DFT results

Ba4TeAt4 (space group C2/m, monoclinic) / r²SCAN+rVV10 / DOS at the Fermi level 0.48 per eV per atom
RbBrCl (space group I4/mmm, tetragonal) / HSE / calculated minimum direct band gap 3.32 eV / calculated fundamental gap including spin–orbit effects 3.31 eV / calculated spin-orbit-corrected direct band-gap energy 3.31 eV
Y3Ni2Cu9 (space group Immm) / r²SCAN / mean net atomic charge of Y from Bader analysis 1.70 e / mean net atomic charge of Ni from Bader analysis -0.43 e / mean net atomic charge of Cu from Bader analysis -0.47 e
Ga2PtRh2 (space group P-3m1, trigonal) / r²SCAN / formation energy per atom -0.5 eV atom⁻¹
Tb2Li3SbS6 (space group C2/m, monoclinic) / r²SCAN shifted to the HSE06 gap / refractive index n for 589 nm light polarised normal to (001) 2.69 / real part of the refractive index for E ∥ b at 589 nm 2.92 / RI at 589 nm (along a) 2.92
Mg2Zr (space group C2/m) / r²SCAN / 4d orbital population per Zr atom (occupied states) 3.5 / centroid of the occupied Zr 4d PDOS (EF = 0) -1.15 eV
LaPtIn (space group Pnma) / r²SCAN / average imaginary part of the interband relative permittivity (800–2500 nm) 42
RuNbTe2 (space group P21/c, monoclinic) / r²SCAN+rVV10 / ρλ along the worst axis 54.2 ×10⁻¹⁶ Ω m²
Zn2SiO4 (space group I-42m, tetragonal) / r²SCAN / energy offset between the first and second valence bands 0.29 eV
Sb3As (space group Pmm2, orthorhombic) / r²SCAN+rVV10 / small-sphere absorption in water over the 400–700 nm range 7.0 μm²/μm³ / small-sphere absorption in water over the 700–1350 nm range 1.9 μm²/μm³
AgAu5Ga2 (space group Immm) / r²SCAN / bulk elastic modulus 115 GPa
PdNiLaSb2 (space group P4/nmm, tetragonal) / r²SCAN / NN Ni–Sb separation 2.51 Å / NN Pd–Sb separation 2.70 Å / NN La–Pd separation 3.40 Å
Al4Au3Ba2Ge (space group P-4m2, tetragonal) / r²SCAN / atomic volume 23 Å³/atom
AlCu4Ti (space group Cmmm, orthorhombic) / r²SCAN / shear modulus of elasticity 61.2 GPa / Young's modulus 162 GPa / Poisson's ratio ν 0.33 / density ρ 7.20 g/cc / bulk modulus 155 GPa / universal elastic anisotropy index 4.4
Nd2Co3Al9 (space group Cmcm) / r²SCAN / intraband plasma frequency 2.60 eV / square root of the mean-square Fermi velocity 3.10 ×10⁵ m/s / λ × ρ0 24.0 ×10⁻¹⁶ Ω m² / minimum plasma frequency 1.89 eV / largest intraband plasma frequency 3.07 eV / product of resistivity and electron mean free path along the most favourable axis 17.6 ×10⁻¹⁶ Ω m²
Pd4HfScSi2 (space group Amm2, orthorhombic) / r²SCAN / intraband plasma frequency 3.55 eV / square root of the mean-square Fermi velocity 4.48 ×10⁵ m/s / λ × ρ0 18.9 ×10⁻¹⁶ Ω m² / minimum plasma frequency 2.02 eV / largest intraband plasma frequency 4.82 eV / product of resistivity and electron mean free path along the most favourable axis 11.4 ×10⁻¹⁶ Ω m²